First-principles data

[PBEsol ΔSCF on r²SCAN+rVV10 geometries] clean (0001) surface of ruthenium, surface Ru atom (bonded to 9 Ru, and to Ta of the adsorbate; level with the adsorbate-free surface's top heavy atom) beside the adsorbed product of the step TaCl5 → TaCl4* + Cl*, areal coverage of 0.99 per square nanometer (remark: its lab check passed, but had no case like this; the product may have lower forms): binding energy E_b of the ruthenium 3d5/2 level with respect to the Fermi energy after calibration to one experimental line = 279.71 eV, Ru 3d5/2 binding energy shift relative to the substrate peak = -0.29 eV